Simulation summary

Calculations on NH4InBr4 (I41/a) with r2SCAN+rVV10 yield an electron mass (in the ab plane) of 0.48 m_e and an electron mass (along c) of 0.55 m_e.
With r2SCAN+rVV10, we obtain for RbSnBrCl2 (P2_1/m) an electron mass (at 6° from a) of 0.70 m_e, an electron mass (along b) of 2.6 m_e and an electron mass (at 6° from the normal to the ab plane) of 3.9 m_e.
Calculations on Rh4Zn2SnGe (P4/mmm) with r²SCAN yield a resistivity times mean free path along worst axis of 17.4 ×10⁻¹⁶ Ω m².
Calculations on La5ON4 (Immm) with r²SCAN yield an electrons per atom (filled shells, N 2p) of 4.0 and a band centre from the Fermi level (filled shells, N 2p) of -2.45 eV.